With HSE06 on r²SCAN geometries, we obtain for an O atom (bonded to 1 Ga and 2 Zn; 3.13 Å from the defect) at an O vacancy (charge 0; the missing O was bonded to 1 In, 1 Ga and 1 Zn; nearest metals In at 1.4 Å, Ga at 1.4 Å, Zn at 2.6 Å, Zn at 3.4 Å and Zn at 3.5 Å) in low-density amorphous InGaZnO4 (5.24 g/cm³) (remark: such values missed their lab check; a learned potential made the glass) a C_Q (e²qQ/h) of ¹⁷O of 4.97 MHz.